Computed values

[PBEsol on rescaled r²SCAN geometries] titanium disilicide (TiSi2) (Fddd), S bound to the Ti vacancy, 4 Ti and 6 Si neighbouring S, after migration of one Si from its own sublattice to that of Ti (remark: not checked against measurements): binding energy of interstitial S to the vacancy (positive if they attract, without zero-point energy) = 2.66 eV, binding energy of interstitial S to the vacancy (positive if they attract, with zero-point energy from r2SCAN) = 2.66 eV
[DFT (r2SCAN)] copper (Cu) (Fm-3m), S at a vacancy trap site, S coordinated by 12 Cu (remark: not checked against measurements): binding energy of interstitial S to the vacancy (positive if they attract, without zero-point energy) = 3.16 eV, binding energy of interstitial S to the vacancy (positive if they attract, with zero-point energy) = 3.21 eV
[DFT (r2SCAN)] scandium trialuminide (Al3Sc) (Pm-3m), S bound to the Al vacancy, S adjacent to 8 Al and 4 Sc (remark: not checked against measurements): binding energy of interstitial S to the vacancy (positive if they attract, without zero-point energy) = 2.96 eV, binding energy of interstitial S to the vacancy (positive if they attract, with zero-point energy) = 2.96 eV
[r²SCAN+rVV10 on rescaled r²SCAN geometries] nickel monoaluminide (NiAl) (Pm-3m), S bound to the Ni vacancy, S adjacent to 8 Al and 6 Ni (remark: not checked against measurements): binding energy of interstitial S to the vacancy (positive if they attract, without zero-point energy) = 2.79 eV, binding energy of interstitial S to the vacancy (positive if they attract, with zero-point energy from r2SCAN) = 2.84 eV
[DFT (r2SCAN)] tungsten (W) (Im-3m), S at a vacancy trap site, S coordinated by 9 W (remark: not checked against measurements): binding energy of interstitial S to the vacancy (positive if they attract, without zero-point energy) = 7.00 eV, binding energy of interstitial S to the vacancy (positive if they attract, with zero-point energy) = 7.05 eV
[DFT (r2SCAN)] ruthenium monosilicide (RuSi) (Pm-3m), S bound to the Si vacancy, S adjacent to 8 Ru and 5 Si (remark: not checked against measurements; the small cell strains the interstitial, raising its energy): binding energy of interstitial S to the vacancy (positive if they attract, without zero-point energy) = 4.29 eV, binding energy of interstitial S to the vacancy (positive if they attract, with zero-point energy) = 4.32 eV
[PBEsol on rescaled r²SCAN geometries] titanium nitride (TiN) (Fm-3m), S bound to the N vacancy, S coordinated by 6 Ti (remark: not checked against measurements; the small cell strains the interstitial, raising its energy): binding energy of interstitial S to the vacancy (positive if they attract, without zero-point energy) = 6.79 eV, binding energy of interstitial S to the vacancy (positive if they attract, with zero-point energy from r2SCAN) = 6.79 eV
[DFT (r2SCAN)] titanium aluminide (TiAl) (P4/mmm), S bound to the Al vacancy, S adjacent to 8 Ti and 4 Al (remark: not checked against measurements; run without spin, though r2SCAN would give the crystal moments): binding energy of interstitial S to the vacancy (positive if they attract, without zero-point energy) = 3.22 eV, binding energy of interstitial S to the vacancy (positive if they attract, with zero-point energy) = 3.27 eV
[DFT (r2SCAN)] CoAl (Pm-3m), S trapped at a vacancy of Al, S next to 8 Co and 6 Al (remark: not checked against measurements; run without spin, though r2SCAN would give the crystal moments; the small cell strains the interstitial, raising its energy): binding energy of interstitial S to the vacancy (positive if they attract, without zero-point energy) = 5.90 eV, binding energy of interstitial S to the vacancy (positive if they attract, with zero-point energy) = 5.94 eV
[r²SCAN+rVV10 on rescaled r²SCAN geometries] iridium (Ir) (Fm-3m), S at a vacancy trap site, S coordinated by 8 Ir (remark: not checked against measurements; the small cell strains the interstitial, raising its energy): binding energy of interstitial S to the vacancy (positive if they attract, without zero-point energy) = 4.42 eV, binding energy of interstitial S to the vacancy (positive if they attract, with zero-point energy from r2SCAN) = 4.47 eV
[DFT (r2SCAN)] NiSi (Pnma), S trapped at a vacancy of Si, S next to 6 Ni and 2 Si (remark: not checked against measurements): binding energy of interstitial S to the vacancy (positive if they attract, without zero-point energy) = 4.16 eV, binding energy of interstitial S to the vacancy (positive if they attract, with zero-point energy) = 4.16 eV